{"formula": "tetragonal LaTaGe", "sg": "P4/nmm", "xc": "PET-OMat-S (machine-learned potential)", "lowest optical phonon at the zone centre (negative if imaginary) [cm⁻¹]": 77.05}
{"formula": "InGa5Te3Se3", "sg": "Cm", "case": "+2% uniaxial strain along [010], other dimensions held", "xc": "PET-OMAD-S+D3(BJ) (machine-learned potential)", "lowest optical phonon at the zone centre (negative if imaginary) [cm⁻¹]": 40.06}
{"formula": "TiNbO4", "sg": "Cmmm", "xc": "r2SCAN meta-GGA", "lowest optical phonon at the zone centre (negative if imaginary) [cm⁻¹]": 119.4}
{"formula": "orthorhombic ordered In0.5Ga0.5Sb", "sg": "C222", "xc": "r2SCAN meta-GGA", "lattice constant a [Å]": 3.176, "lattice constant b [Å]": 7.992, "lattice constant c [Å]": 8.052, "density [g/cm³]": 6.956, "mean distance to the nearest neighbour [Å]": 2.895}
{"formula": "tetragonal AlB4N5", "sg": "I-4m2", "case": "biaxially strained by -0.75% in the (001) plane", "xc": "PET-OMAD-S (machine-learned potential)", "volume [Å³ per atom]": 7}
{"formula": "CuAgCdSnS4", "sg": "I-4", "xc": "DFT (PBEsol)", "energy of formation [eV per atom]": -0.4}
{"formula": "monoclinic Cu3Al2NiO6", "sg": "C2/m", "xc": "PET-OMat-S (machine-learned potential)", "bulk modulus [GPa]": 155}
{"formula": "Zr2SiAsTe2", "sg": "P-4m2", "xc": "r2SCAN+D3(BJ)", "remark": "without LO-TO splitting", "top optical phonon [cm⁻¹]": 343}
{"formula": "tetragonal MgZr3", "sg": "I4/mmm", "case": "biaxially strained by -1.5% in the (001) plane", "xc": "PET-MAD-S 1.6 (machine-learned potential)", "energy relative to the unstrained cell [meV/atom]": 1.795, "mean in-plane stress, positive in tension [GPa]": -0.941}
{"formula": "rhombohedral ordered Mg2Ge0.5Sn0.5", "sg": "R-3m", "xc": "SOGGA11-X", "calculated smallest direct gap [eV]": 2.147}
{"formula": "tetragonal ordered Al0.5Ga0.5N", "sg": "P-4m2", "case": "periodic 3/3 multilayer", "xc": "DFT (PBEsol)", "calculated band gap [eV]": 2.6}
{"formula": "orthorhombic MoP2 (molybdenum diphosphide)", "sg": "Cmc2_1", "case": "under uniaxial strain of -1% in the [100] direction", "xc": "LAK", "density of states within about 0.2 eV of the Fermi level [states/eV per atom]": 0.148}
{"formula": "monoclinic Cu2Ga2SSe3", "sg": "C2", "xc": "AM05", "energy of formation [eV per atom]": -0.4}
{"formula": "KTlO2", "sg": "P63/mmc", "xc": "DFT-LDA", "calculated band gap [eV]": 1.0}
{"formula": "orthorhombic SrSnO3 (strontium stannate)", "sg": "Cmcm", "experiment": "SrSnO3 (Pnma): band gap 4.0 eV (approximate value)", "xc": "GW (G0W0 from HSE06)", "calculated band gap [eV]": 4.7}
{"formula": "AlB2-type TiB2", "sg": "P6/mmm", "xc": "DFT (PBEsol)", "density of states within about 0.4 eV of the Fermi level [states/eV per atom]": 0.139, "Drude plasma energy (in the basal plane) [eV]": 3.694, "resistivity times mean free path, ρλ (mean over directions) [10⁻¹⁶ Ω m²]": 22.94, "resistivity times mean free path, ρλ (in the basal plane) [10⁻¹⁶ Ω m²]": 21.07, "resistivity times mean free path, ρλ (along c) [10⁻¹⁶ Ω m²]": 27.87}